Calculated properties

formula & symmetry & system & method & mean atomic volume [Å³ per atom] \\
\hline
AuTlSe2 & I-4m2 & -0.5% biaxial strain in the (001) plane & r²SCAN & 26 \\